Simulation summary

compound & space group & system & theory & remark & result & observed \\
\hline
C$_{24}$H$_{18}$NPS & P$\bar{1}$ & at a pressure of 2 GPa & DFT (LDA) & - & orientationally averaged effective hole mass (harmonic average) 3.425 m₀ & - \\
YFeB & P4/nmm & (001)-plane biaxial strain: +3% & DFT (LDA) & - & magnetic moment per atom 0.0 μ_B/atom & - \\
C8H18N2O4 & C2/m & at 4 GPa & rVV10 & - & computed E$_{g}$ (direct) 4.555 eV & - \\
Cu$_2$HgSSe$_3$Sn & Cm & -1.5% strain along [001], no Poisson relaxation & DFT (r2SCAN) & - & energy difference ΔE with respect to the unstrained lattice 1.782 meV/atom; uniaxial stress (tension positive) -1.468 GPa & - \\
Co$_{4}$Pt$_{5}$In & P4/mmm & - & DFT-PBEsol & - & magnetic moment per atom 0.9 μ_B/atom & - \\
C$_{31}$H$_{19}$N$_{3}$ & Cc & at a pressure of 1.5 GPa & rVV10 & - & orientationally averaged effective hole mass (harmonic average) 2.735 m₀ & - \\
Li$_{2}$ThBi$_{2}$ & P$\bar{3}$m1 & - & hybrid DFT (HSE06) & - & electron band mass 0.34 m₀ & - \\
C7H8S & P21 & +3.6% biaxial strain in the (010) plane & HSE06+D3(BJ) & - & electron band mass 1.27 m₀ & - \\
LaNi$_{3}$PtIn$_{6}$ & Amm2 & - & DFT (r2SCAN) & - & crystallographic density D$_{x}$ 9.349 g cm⁻³; avg. NN distance r$_{NN}$ 2.696 angstrom; cell parameter a 4.324 angstrom; b lattice parameter 7.628 angstrom; lattice constant c 12.91 angstrom; average distance from the In site to its first coordination shell 2.930 angstrom & - \\
MgCd$_{2}$SnO$_{4}$ & Imm2 & at a pressure of 10 GPa & vdW-DF-cx & - & DOS near E$_{F}$ (about ±0.2 eV) 0.104 states/eV per atom & - \\
WNi5Al4 & P4/mmm & - & DFT (r2SCAN) & - & cell volume per atom 12 Å³/atom & - \\
MgSnO$_{2}$ & Pmn2$_{1}$ & cell parameters taken from CdSnO$_{2}$ & revTPSS & doubtful & electron band mass 0.58 m₀ & - \\
Ta$_{2}$B (ditantalum boride) & I4/mcm & - & rSCAN & - & DOS near E$_{F}$ (about ±0.2 eV) 0.439 states/eV per atom & - \\
Hf$_{2}$Cu$_{2}$AlSiAs$_{2}$ & P$\bar{4}$m2 & - & hybrid DFT (HSE06) & without LO-TO splitting & ω$_{max}$(Γ) 343 cm-1 & - \\
CaGdIrPt & Amm2 & - & DFT-PBEsol & - & formation energy -0.7 eV atom⁻¹ & - \\
VIr$_{4}$Ni$_{3}$ & I4/mmm & - & PET-OMat-S (machine-learned potential) & - & cell volume per atom 13 Å³/atom & - \\
Sn$_{4}$Ge$_{2}$S$_{3}$Te$_{3}$ & P2/m & - & DFT-PBEsol & - & formation energy -0.2 eV atom⁻¹ & - \\
HfZnBi & I4/mmm & shear strain of +4.5% between the [110] and [001] directions & DFT (r2SCAN) & - & computed band gap 0.0 eV & - \\
Mg$_{3}$P$_{2}$ (trimagnesium diphosphide) & C2/m & (001)-plane biaxial strain: -1.6% & DFT (r2SCAN) & - & computed E$_{g}$ (direct) 2.402 eV & unstrained Mg3P2 (Ia-3): band gap = 1.6 eV (approximate value) \\
Hf$_{4}$Co$_{2}$Cu & R$\bar{3}$m & - & MACE-MPA-0 (machine-learned potential) & - & bulk modulus B$_{0}$ 122 GPa & - \\
Ba$_{2}$Co$_{4}$Cu$_{2}$As$_{5}$ & I4/mmm & - & DFT-PBE & - & maximum spin magnetic moment on a single atom 0.000 μB & - \\
BAl4AsSb4 & Imm2 & - & PET-OMAD-S (machine-learned potential) & - & formation energy 0.0 eV atom⁻¹ & - \\
Mg$_{2}$BiI & P4/mmm & - & DFT-PBEsol & - & cell volume per atom 28 Å³/atom & - \\
Lu$_{3}$O$_{4}$I & P4/mmm & cell parameters taken from Lu$_{3}$O$_{4}$At & DFT-PBEsol & - & computed E$_{g}$ (direct) 1.247 eV & - \\
Ce$_{2}$S$_{2}$Te & P$\bar{3}$m1 & cell parameters taken from Lu$_{2}$S$_{2}$Te & PBEsol+SOC & - & computed band gap 0.0 eV & - \\
Ta$_{6}$Sn$_{2}$As & P$\bar{6}$2m & - & hybrid DFT (HSE06) & - & formation energy -0.2 eV atom⁻¹ & - \\
HfCrIr$_{6}$ & P4/mmm & - & DFT (r2SCAN) & - & DOS near E$_{F}$ (about ±0.2 eV) 0.703 states/eV per atom; spin polarization around the Fermi energy 25.83 %; maximum spin magnetic moment on a single atom 2.255 μB & - \\
PbS$_{2}$ (lead disulfide) & Fm$\bar{3}$m & - & DFT (r2SCAN) & - & DOS near E$_{F}$ (about ±0.2 eV) 1.509 states/eV per atom; mean carrier speed at the Fermi energy 3.122 10⁵ m/s & - \\
Cu2ZnTiS2Se2 & Aem2 & - & DFT (r2SCAN) & - & crystallographic density D$_{x}$ 4.693 g cm⁻³; avg. NN distance r$_{NN}$ 2.299 angstrom; cell parameter a 7.650 angstrom; b lattice parameter 7.837 angstrom; lattice constant c 10.92 angstrom & - \\
FePtPd3Ir3 & Pmm2 & spins 120° spiral & DFT-PBEsol & - & DOS near E$_{F}$ (about ±0.4 eV) 1.145 states/eV per atom; maximum spin magnetic moment on a single atom 2.851 μB; energy relative to the FM-initialized state -34.45 meV per Fe atom & - \\
rock-salt cadmium monoxide & - & - & SevenNet-l3i5 (machine-learned potential) & - & bulk modulus B$_{0}$ 127 GPa & bulk modulus = 140 GPa \\
Zr$_{4}$Ti$_{2}$VBi & Amm2 & - & MACE-MPA-0 (machine-learned potential) & - & lowest optical phonon frequency at Γ (imaginary shown as negative) 48.84 cm-1 & - \\